Formula, Space group, System, Method, Remark, Hydrostatic stress σh (tension positive) at 20% average linear strain [GPa]
ZrN, Fm3̄m, equitriaxial tensile stress state, DFT (PBEsol), past the first instability in r2SCAN, 43.7